Relaxed structures from a DFT study of interstitial Ti in Zn4SeS3 (P-43m)

They can include metastable forms and reference structures, such as a clean host or a free molecule. Learned potentials proposed many of the starting structures, and made any amorphous part.

A periodic cell (S18Se6TiZn24, charge -2, net moment 2 μB), relaxed in DD-RSH-CAM with forces of up to 0.11 eV/Å left:
49
Lattice="-5.4591 -5.4591 5.4591 -5.4591 5.4591 5.4591 -5.4591 0 -10.9182" pbc="T T T"
Zn -6.852 -1.378 -9.49
Zn -9.487 -1.402 -6.855
Zn -6.842 1.354 -6.899
S -8.229 -2.963 -5.749
S -8.192 2.681 -5.567
Se -10.849 -0.008 -5.413
Se -5.531 -0.024 -5.428
Zn -9.679 -4.036 -4.098
Zn -4.125 1.372 -4.018
Zn -9.498 1.522 -4.037
Zn -7.055 -1.203 -3.874
S -11.008 -2.711 -2.724
S -2.727 0.052 -2.687
S -10.976 2.735 -2.723
S -8.31 0.292 -2.54
Zn -8.655 -2.237 -2.196
Zn -12.246 1.211 -1.524
Zn -6.824 1.512 -1.351
Zn -3.972 -1.377 -1.313
Zn -9.554 4.013 -1.334
Zn -6.994 -3.935 -1.194
Se -0.085 -0.014 -0.079
Se -10.863 -0.003 0.036
Se -5.479 -0.005 0.013
S -8.106 2.811 0.042
S -8.357 -2.57 0.269
Zn -12.295 -1.487 1.303
Zn -9.364 1.366 1.372
Zn -4.088 1.412 1.387
Zn -6.879 -1.36 1.473
Zn -6.861 4.109 1.486
Ti -12.455 1.648 1.728
S -13.934 -0.339 2.419
S -10.529 2.949 2.531
S -5.448 -2.693 2.735
S -2.76 0.006 2.699
S -10.917 -2.693 2.755
S -8.14 0.035 2.843
S -5.471 2.715 2.756
Zn -6.873 -3.996 4.026
Zn -9.575 -1.331 4.068
Zn -6.817 1.408 4.149
S -8.237 -2.721 5.422
Se -10.943 0.027 5.528
S -8.163 2.711 5.539
Zn -6.861 -1.444 6.798
Zn -9.532 1.394 6.902
S -8.211 -0.092 8.106
Zn -9.52 -1.393 9.516

A periodic cell (S18Se6TiZn24, charge -3, net moment 3 μB), relaxed in DD-RSH-CAM:
49
Lattice="-5.4591 -5.4591 5.4591 -5.4591 5.4591 5.4591 -5.4591 0 -10.9182" pbc="T T T"
Zn -6.896 1.443 -6.957
S -8.23 -2.639 -5.52
Se -5.47 0.126 -5.54
S -8.264 2.651 -5.53
Se -10.948 -5.363 -5.422
Zn -6.91 -1.185 -4.054
Zn -9.532 1.423 -3.991
Zn -9.639 -3.962 -3.889
S -11.034 -2.577 -2.668
S -8.268 0.038 -2.653
S -11.004 2.72 -2.713
S -5.474 2.671 -2.703
S -2.793 -0.021 -2.618
Zn -8.569 -2.453 -1.864
Zn -12.398 1.409 -1.402
Zn -6.898 1.434 -1.424
Zn -15.017 -1.334 -1.325
Zn -9.604 3.995 -1.314
Zn -4.529 -1.712 -1.053
Zn -6.38 -3.524 -1.038
Se -11.037 0.028 0.011
S -8.174 2.725 -0.023
Se -5.48 0.233 0.087
S -8.71 -2.192 0.445
Zn -6.471 -1.903 0.823
Zn -12.279 -1.603 1.316
Zn -9.382 1.239 1.327
Zn -9.448 -4.085 1.439
Zn -1.408 -1.346 1.409
Zn -4.079 1.602 1.417
Zn -6.98 4.072 1.483
Ti -12.458 1.495 1.873
S -10.508 3.086 2.225
S -13.812 -0.405 2.549
S -2.788 0.058 2.669
S -5.435 -2.737 2.774
S -8.125 0.021 2.782
S -5.505 2.804 2.824
Zn -6.91 -4.044 4.018
Zn -9.525 -1.36 3.969
Zn -4.112 -1.305 4.02
Zn -6.934 1.439 4.088
S -8.171 -2.655 5.43
Se -10.956 -0.142 5.496
Se -5.478 0.061 5.474
S -8.181 2.739 5.553
Zn -9.603 1.364 6.825
Zn -6.891 -1.332 6.85
S -8.251 0.006 8.202

A periodic cell (S18Se6TiZn24, charge -1, net moment 3 μB), relaxed in DD-RSH-CAM:
49
Lattice="-5.4591 -5.4591 5.4591 -5.4591 5.4591 5.4591 -5.4591 0 -10.9182" pbc="T T T"
Zn -6.874 -1.373 -9.482
Zn -6.863 1.382 -6.858
S -8.289 -2.856 -5.722
S -8.203 2.727 -5.517
Se -10.893 0.006 -5.435
Se -5.526 -0.028 -5.413
Zn -9.651 -4.057 -4.061
Zn -9.542 1.506 -4.064
Zn -4.108 1.369 -4.023
Zn -6.991 -1.189 -3.859
S -11.004 -2.718 -2.714
S -2.709 0.044 -2.704
S -10.983 2.741 -2.723
S -8.318 0.259 -2.59
Zn -8.703 -2.163 -2.2
Zn -12.309 1.272 -1.495
Zn -6.842 1.499 -1.368
Zn -3.946 -1.344 -1.311
Zn -9.596 3.982 -1.325
Zn -6.948 -3.928 -1.234
Se -10.885 -0.004 0.009
Se -5.476 0.007 -0.008
S -8.146 2.783 0.045
S -8.311 -2.65 0.164
Zn -12.312 -1.452 1.35
Zn -6.854 -1.399 1.412
Zn -9.359 1.32 1.373
Zn -4.087 1.423 1.382
Zn -6.857 4.106 1.441
Ti -12.424 1.674 1.627
S -10.91 -2.71 2.737
S -5.46 -2.727 2.706
S -13.753 -0.207 2.694
S -2.758 0.036 2.707
S -5.477 2.731 2.734
S -8.112 -0.024 2.793
S -10.566 2.71 2.776
Zn -9.542 -1.362 4.046
Zn -4.093 -1.358 4.007
Zn -6.85 -4.015 4.057
Zn -6.843 1.414 4.105
S -8.222 -2.719 5.431
Se -10.954 0.023 5.449
Se -5.506 5.434 5.428
S -8.159 2.717 5.524
Zn -6.861 -1.428 6.819
Zn -9.539 1.388 6.857
S -8.225 -0.066 8.113
Zn -9.528 -1.394 9.502

A periodic cell (S18Se6TiZn24, charge -1, atomic moments summing to 0.8 μB), relaxed in r2SCAN:
49
Lattice="-5.4591 -5.4591 5.4591 -5.4591 5.4591 5.4591 -5.4591 0 -10.9182" pbc="T T T"
Zn -6.881 -1.397 -9.492
Zn -6.848 1.352 -6.868
S -8.317 -2.962 -5.727
S -8.202 2.693 -5.549
Se -10.876 0.004 -5.433
Se -5.507 -0.018 -5.393
Zn -9.721 -4.099 -4.078
Zn -9.52 1.495 -4.05
Zn -4.091 1.391 -4.004
Zn -7.009 -1.195 -3.827
S -11.001 -2.731 -2.729
S -2.71 0.036 -2.707
S -10.959 2.755 -2.726
S -8.319 0.275 -2.562
Zn -8.675 -2.204 -2.222
Zn -12.297 1.284 -1.54
Zn -6.84 1.5 -1.356
Zn -3.955 -1.338 -1.32
Zn -9.573 4.038 -1.337
Zn -7.012 -3.813 -1.213
Se -5.467 0.007 0.002
S -8.146 2.796 0.033
Se -10.95 0.059 0.069
S -8.331 -2.573 0.246
Zn -12.307 -1.525 1.324
Zn -9.329 1.342 1.381
Zn -4.073 1.413 1.385
Zn -6.847 4.109 1.432
Zn -6.819 -1.396 1.457
Ti -12.49 1.725 1.687
S -13.759 -0.24 2.566
S -5.431 -2.731 2.729
S -2.748 0.01 2.707
S -5.466 2.731 2.725
S -10.91 -2.705 2.759
S -8.098 -0.012 2.799
S -10.523 2.659 2.808
Zn -6.868 -4.011 4.041
Zn -4.057 -1.372 4.04
Zn -9.553 -1.326 4.052
Zn -6.829 1.418 4.106
S -8.229 -2.718 5.42
Se -10.995 0.06 5.428
Se -5.541 5.404 5.394
S -8.16 2.715 5.515
Zn -6.862 -1.44 6.799
Zn -9.547 1.38 6.835
S -8.211 -0.071 8.088
Zn -9.507 -1.394 9.487

A periodic cell (S18Se6TiZn24, charge +3, atomic moments summing to 0.9 μB), relaxed in r2SCAN:
49
Lattice="-5.4591 -5.4591 5.4591 -5.4591 5.4591 5.4591 -5.4591 0 -10.9182" pbc="T T T"
S -8.176 -0.047 -8.189
Zn -6.831 1.332 -6.904
S -8.286 2.598 -5.573
S -8.191 -2.717 -5.468
Se -5.438 -0.011 -5.438
Se -10.858 5.429 -5.42
Zn -9.507 -4.007 -4.084
Zn -6.88 -1.414 -4.088
Zn -9.58 1.332 -4.071
Zn -12.278 -1.399 -4.015
Zn -12.292 4.048 -4.049
S -10.886 -2.732 -2.693
S -13.645 -0.011 -2.728
S -8.184 -0.004 -2.739
S -2.71 0.001 -2.735
S -10.897 2.707 -2.718
Zn -9.514 -1.378 -1.43
Zn -4.004 -1.386 -1.364
Zn -6.839 1.374 -1.445
Zn -12.379 1.453 -1.431
Zn -9.548 4.082 -1.436
Zn -7.033 -3.851 -1.239
S -8.078 2.832 -0.121
Se -5.471 -0.003 -0.027
S -8.277 -2.624 0.107
Se -10.942 0.016 0.083
Zn -12.524 -1.6 1.207
Zn -9.321 1.604 1.223
Zn -9.518 -4.09 1.427
Zn -6.814 -1.381 1.432
Zn -4.069 1.329 1.441
Zn -6.84 4.087 1.408
S -5.465 -2.76 2.715
S -10.908 -2.616 2.719
S -13.532 0.016 2.72
Ti -10.914 0.005 2.719
S -8.284 0.024 2.731
S -10.897 2.649 2.735
S -5.48 2.719 2.679
Zn -4.072 -1.403 4.043
Zn -4.103 4.056 4.012
Zn -6.783 -4.121 4.072
Zn -6.848 1.453 4.085
Zn -9.291 -1.593 4.223
Se -10.874 0.032 5.355
Se -5.508 -0.03 5.424
S -8.17 2.743 5.458
S -8.086 -2.854 5.563
Zn -9.441 1.454 6.883
